At the PBEsol on HSE06 geometries level, a defect pair of interstitial Li and a Li substitutional on Ga in hexagonal GaN (charge +1, spin 1, about Cs symmetry, nucleus: Ga with 4 N at 1.92 to 1.94 Å, 1.94 Å from the atom with the most spin, mean of 2 alike) shows a quadrupole coupling eQVzz/h of ⁶⁹Ga of 9.58 MHz and a net spin on the atom (in its Voronoi cell) of -0.002 electrons.